Simulation summary

La₂IrI₂ (space group P6₃/mmc, hexagonal) by a learned potential, which relaxed it where DFT didn't → MLIP-relaxed volume 34.20 Å^3/atom, E_form (relaxed and evaluated with an ML potential) -1.118 eV/atom, energy relative to competing phases after MLIP-only relaxation 186 meV atom⁻¹
NaGaGeSe₄ (space group I4̄, tetragonal) by DFT (r2SCAN) → electronic dielectric permittivity εel (r2SCAN meta-GGA) 5.49
BaZnO₂ (barium zincate) (space group I4̄2d, tetragonal) by DFT (r2SCAN) → high-frequency dielectric constant 4.17, minimum optical phonon frequency at q = 0 102 cm⁻¹, highest optical phonon frequency for q → 0 including the nonanalytic term 557 cm⁻¹, mean polar phonon frequency 152 cm⁻¹
LiAlSiSe₄ (space group I222, orthorhombic) by DFT (r2SCAN) → high-frequency dielectric constant 4.65
shandite Co₃InSnS₂ by r2SCAN+rVV10 → mean atomic volume 15.2 Å^3/atom
V3Co3Ni17P6 (space group R3m) by DFT (r2SCAN) → mean atomic volume 11.2 Å^3/atom
Rb3Li3As2 (space group R-3m) by r2SCAN+rVV10 → calculated density 2.91 g/cc, energy of cohesion 2.29 eV/atom
ThFe₂ (space group Fd3̄m, cubic) by DFT (r2SCAN) → calculated density 10.94 g/cc, E_hull (compound itself excluded from the hull) 117 meV atom⁻¹, energy of cohesion 4.97 eV/atom, N(EF) 1.21 per eV per atom
BaPtP (space group P-6m2) by DFT (r2SCAN) → calculated density 8.30 g/cc, E_hull (compound itself excluded from the hull) 73 meV atom⁻¹, energy of cohesion 4.89 eV/atom, N(EF) 0.45 per eV per atom
Na₂PdH₄ (space group I4/mmm, tetragonal) by r2SCAN+rVV10 → mean atomic volume 12.7 Å^3/atom
K2NbO3(OH) (space group P1) by DFT (r2SCAN) → calculated bandgap 2.42 eV
RaTeI (space group C2/m, monoclinic) by r2SCAN+rVV10 with independent particles and HSE06's gap, at long wavelengths → Δn(ω→0) in the IPA 0.626, n(0) (IPA) 2.68
AgCu₂AsTe₄ (space group I4̄2m, tetragonal) by DFT (r2SCAN) → calculated density 6.08 g/cc, E_hull (compound itself excluded from the hull) 11 meV atom⁻¹, energy of cohesion 2.88 eV/atom, N(EF) 0.16 per eV per atom
Ac₂IrTl₄In₄ (space group I4/mmm, tetragonal) by DFT (r2SCAN) → calculated density 10.41 g/cc, E_hull (compound itself excluded from the hull) 34 meV atom⁻¹, energy of cohesion 3.30 eV/atom, N(EF) 0.43 per eV per atom
Cs₂PdCl₆ (cesium hexachloropalladate(IV)) (space group Fm3̄m, cubic) by the Bethe-Salpeter equation (on r2SCAN's bands) → lowest singlet exciton binding energy from the Bethe–Salpeter equation 1.561 eV, energy separation from S1 to the first bright excitonic state 1057 meV, energy difference ΔE between the first non-dark singlet state and the lowest singlet state 1057 meV, total oscillator strength of the first bright excitonic transition 0.74 per nm³, first bright exciton's oscillator strength in its most strongly absorbed polarisation 0.7 per nm³, singlet–triplet exchange splitting of the lowest exciton 337.5 meV
KTaMoO₆ (space group R3m, rhombohedral), gap: G0W0, wavelength: 285, thickness: 500 by G0W0@r2SCAN → calculated Eg (G0W0, target gap for shifting the spectrum) 2.78 eV, one-shot GW band gap 2.78 eV
Pb₂PoSe (space group Fd3̄m, cubic) by r2SCAN+rVV10 → magnetic moment 0.00 Bohr magnetons per atom
CsInO (space group R3m, rhombohedral) by DFT (r2SCAN) → high-frequency dielectric constant 6.87
TaO₂(ClO₂) (space group Cc, monoclinic) by r2SCAN+rVV10 → εs 28.5
Ga₂Se₃ (digallium triselenide) (space group I4̄m2, tetragonal) by r2SCAN+rVV10 → magnetic moment 0.00 Bohr magnetons per atom
CsNaTiO₃ (space group I4mm, tetragonal) by DFT (r2SCAN) → mean atomic volume 15.1 Å^3/atom
ZrZnGe (space group I4/mmm, tetragonal) by r2SCAN, from the Fermi surface → average plasma frequency ωp 4.13 eV
KHTe (space group Amm2, orthorhombic) by r2SCAN+rVV10 → magnetic moment 0.00 Bohr magnetons per atom
Tl₅Sn₃ (space group Cmcm, orthorhombic) by DFT (r2SCAN) → magnetic moment 0.00 Bohr magnetons per atom